Calculated properties

Formula, Symmetry, Case, Method, out-of-plane strain at 0.8% biaxial strain [%], out-of-plane strain at 2% biaxial strain [%], out-of-plane strain at 4% biaxial strain [%], out-of-plane strain at 6% biaxial strain [%]
Ga2O3, C2/m, "β-gallia-type structure, axes b < c < a, β = 104°, in biaxial tension in (100), equal strains in the plane, free along its normal", DFT-r2SCAN, -0.9, -2.4, -4.7, -6.9